First-principles data

* Ta3Si5C8 in P3m1, N_C defect (site 3 of 8), dopant: N, 12.5%: r2SCAN density of states within about 0.4 eV of the Fermi level 0.299 states/eV per atom
* (001)-oriented NiYGe2 surface in Cmcm, slab thickness = 6.2 Å: LDA density of states within about 0.2 eV of the Fermi level 0.807 states/eV per atom
* IrCoSi4 in P4/mmm, neutral Si_Co defect, supercell size: 24 atoms: r2SCAN mean outward shift of the defect site's first shell of neighbours 0.171 Å, largest shift of a host atom 0.171 Å
* SnFe3C in Pm-3m, In_Sn defect, 1 in every 8 substituted: SCAN+rVV10 spin polarisation near the Fermi level -34.74 %, largest spin moment on one atom 1.906 μB
* (10-11)-oriented Ag6Au7 surface in R-3m, slab thickness = 4.6 Å: r2SCAN (remark: doubtful: the k-mesh, or the interpolation on it, may be too coarse) density of states within about 0.2 eV of the Fermi level 0.234 states/eV per atom
* La2Ni3IrGe4 in Cmm2: PBEsol density of states within about 0.4 eV of the Fermi level 0.678 states/eV per atom
* NiCoFe2 in Pmmm: PBEsol magnetic moment 1.76 μB/atom
* Al3In3PSb5 in P3m1, neutral P_Sb defect (site 2 of 5), supercell size: 36 atoms: PBEsol calculated gap between filled and empty levels 0.000 eV
* ZrTl2Se3 in P2_1/m, neutral Ar_i defect, 24-atom cell, chemical potentials of the pure elements: PET-OMat-S (machine-learned potential) formation energy 2.10 eV
* Pt3Cu7 in C2/m, (010) surface, 5.6 Å film: r2SCAN mean distance to the nearest neighbour 2.543 Å, distance between the film's outermost nuclei 3.754 Å, shortest distance between two atoms 2.520 Å
* HgCuAgSiS4 in I-4: r2SCAN lattice constant a 5.576 Å, lattice constant c 10.65 Å
* GaBP2 in P-4m2, neutral Kr_i defect, supercell size: 32 atoms: r2SCAN largest shift of a host atom 1.953 Å
* Tl2ZnI4 in P21, neutral Zn vacancy, 28-atom cell: DD-RSH-CAM calculated widest gap near the Fermi level 2.215 eV, calculated gap between filled and empty levels 2.011 eV
* SbTeBr in P3m1, As_Te defect, 1 in every 9 substituted: LDA (remark: doubtful) substitution energy 0.88 eV
* Rb2AsOF5 in I4mm, neutral Rb vacancy, 36-atom cell: HSEsol calculated widest gap near the Fermi level 4.861 eV, calculated gap between filled and empty levels 0.060 eV, net spin moment of the cell 1 μB, largest spin moment on one atom 0.382 μB
* (010)-oriented Au4PdSc surface in C2/m, slab thickness = 4.3 Å: v2-sregTM work function 4.96 eV
* Zn2CaSi2 in I4/mmm, As_Si defect, 1 in every 10 substituted: r2SCAN+SOC density of states within about 0.4 eV of the Fermi level 0.250 states/eV per atom
* CuAgScY in P4mm: HSEsol calculated band gap 0.00 eV
* VHf4S8Se2 in Cm: r2SCAN+D3(BJ) formation energy -1.63 eV/atom
* chalcopyrite copper indium sulfide, Te_Cu defect, 1 in every 8 substituted: r2SCAN lattice constant a 5.580 Å, lattice constant c 11.29 Å, mean distance from the doped site to its 4 nearest neighbours 2.848 Å, change in volume per atom 3.537 %
* SiGe4C3 in I-42m: PET-OMAD-S+D3(BJ) (machine-learned potential) formation energy 0.45 eV/atom
* beta-gallium(II) sulfide in P6_3/mmc, Zn_S defect, 1 in every 16 substituted: SevenNet-l3i5 (machine-learned potential) (remark: doubtful: it includes the strain energy of another functional's geometry) substitution energy 2.53 eV
* Au5Ca4Si3 in Cm, neutral V_Ca defect (next to 7 Au, 4 Ca and 5 Si), supercell size: 36 atoms: r2SCAN+SOC (remark: doubtful: the average over energy may be far from the value at the Fermi level itself, and can even change the other way) density of states within about 0.4 eV of the Fermi level 0.341 states/eV per atom
* Zr2Sn in I4/mcm, neutral Zr vacancy, 24-atom cell: N12 density of states within about 0.4 eV of the Fermi level 0.725 states/eV per atom